Computed values

* orthorhombic GeS (Pnma, #62): r²SCAN+D3 magnetization M 0.00 μB per atom
* Mg3ZnO4 (Cm): r2SCAN mass per unit volume 3.56 g/cm3, energy above the convex hull of competing phases 82 meV/atom, E_coh 4.80 eV/atom
* Zr₄C₃ (C2/m, #12): r2SCAN ΔH_f -0.81 eV/atom
* LiCaNi2Ge2 (P-3m1), (01-12) surface, no spin: r2SCAN surface energy γ 1.17 J/m2
* Fe₂CeGeC (Cmcm, #63): r²SCAN+DMFT at 600 K with a fixed double counting and no 4f levels on trivalent Ce α(5000 nm) from DMFT 21.3 per μm, E_g from paramagnetic DMFT optics 0.0 eV, conductivity spectral weight from 0 to 0.5 eV in DMFT, normalised to its band-theory value 91 %, reflectivity at 5000 nm (DMFT) 79 %, share of incident solar energy absorbed by a flat surface in DMFT 46.4 %
* V₂TaC (Cmcm, #63): r2SCAN r2SCAN product λ⟨ω²⟩ of EPC constant and mean square phonon frequency 294 meV², r2SCAN logarithmically averaged phonon energy ħω_log 28.8 meV
* Bi2FeO6 (P42/mnm): r²SCAN+DMFT at 600 K sensitivity of the electrical resistivity to a factor-of-ten decrease in the assumed scattering rate 45 %, paramagnetic DMFT electronic thermal conductivity at 600 K 5.7 W/(m·K), DMFT power factor in the paramagnetic state at 600 K 0.1 μW/(cm K²)
* In₅Cu₂Zr₄ (I4/mmm, #139): r2SCAN atomic volume 20.3 Å³/atom